r2SCAN+rVV10 predicts that a top Zn atom (originally bonded to 4 F and 1 O) carrying 2 CH3CN on fluorinated wurtzite ZnO (10$\bar{1}$0) surface with an F coverage of 11.9 nm⁻² (1.34 nm^2 surface supercell) (remark: the surface is metastable, as it has a lower form) has an atoms-in-molecules (AIM) Bader charge of Zn of 1.48 e, a total Bader charge on the ligands of 0.18 e, an outward displacement of the Zn atom of 0.72 angstrom, a shortest Zn–surface bond length of 1.93 angstrom and a residual coordination number of the Zn atom to the surface of 3.